Computed values

## ZrGe2SiO8 (No. 65), (100) facet, 9.3-Å-thick slab
DFT-PBEsol results
ionization potential (IP): 6.9 eV

## Mn2IrPt (C2/m), (001) surface, 4.3 Å film
DFT-PBE results
remark: not the ground state
density of electronic states g(E) within roughly 0.2 eV on either side of the Fermi level: 1.059 states/eV per atom
spin polarization P close to the Fermi level: 37.64 %
largest local magnetic moment (spin contribution): 3.867 μ_B

## ZnGaScO4 (No. 160)
DFT-r2SCAN results
formation enthalpy: -2.6 eV atom⁻¹

## TaTiSi4 (No. 22), (110) facet, 6.3-Å-thick slab
DFT-PBE results
vacuum work function: 4.2 eV

## TaTiGe2Si2 (No. 5), (100) facet, 4.3-Å-thick slab
PET-MAD-S 1.6 (machine-learned potential) results
E_surf: 1.5 J m-2

## Sn3Ge4Si5 (No. 156)
DFT-r2SCAN results
calculated occupied-unoccupied gap: 0.128 eV

## SnNiAg2 (No. 129), (100) facet, 4.2-Å-thick slab
DFT-PBE results
remark: doubtful
density of electronic states g(E) within roughly 0.2 eV on either side of the Fermi level: 0.630 states/eV per atom

## SrCrO4 (strontium chromate) (No. 14)
DFT-PBE results
remark: doubtful: it includes the strain energy of another functional's geometry
formation enthalpy: -2.4 eV atom⁻¹
experiment: formation enthalpy -1435 kJ/mol (monoclinic)

## wolframite-type scandium tantalate, Zr_{Sc} defect, sublattice concentration 1/4
AM05 results
net spin magnetization integrated over the cell: 0.919 μ_B
largest local magnetic moment (spin contribution): 0.154 μ_B

## NbHfC2 (No. 166)
revTPSS results
density of electronic states g(E) within roughly 0.4 eV on either side of the Fermi level: 0.303 states/eV per atom

## alpha-Ti (P63/mmc), (0001) surface, 16.2 Å film
DFT-PBE results
density of electronic states g(E) within roughly 0.2 eV on either side of the Fermi level: 1.437 states/eV per atom

## cotunnite-type calcium hydride (No. 62), Ba_{Ca} defect, sublattice concentration 1/8
B3LYP results
calculated largest energy gap near the Fermi level: 4.449 eV
calculated occupied-unoccupied gap: 4.449 eV

## hcp aluminum, (11-20) facet, 7.1-Å-thick slab
DFT-PBEsol results
calculated E_gap: 0.0 eV
experiment: bulk Al (phase not stated): band gap 0 eV (a metal, no gap)

## SiGeC2 (No. 123)
DFT-PBE results
lattice parameter along the a axis: 2.996 Å
unit-cell edge length c: 4.233 Å
D_calc: 5.450 g/cc
average nearest-neighbor distance ⟨d_NN⟩: 2.117 Å
minimum distance between any two atoms: 2.117 Å

## Pt5Pd3Se8 (No. 1)
PET-OMat-S (machine-learned potential) results
K_0: 106 GPa

## Sb3GaSe3STe2, ultrathin sheet
r2SCAN+D3(BJ) results
remark: doubtful: it includes the strain energy of another functional's geometry
mixing energy relative to isostructural Sb3GaSe4Te2 and Sb3GaS4Te2 sheets: -4.107 meV atom⁻¹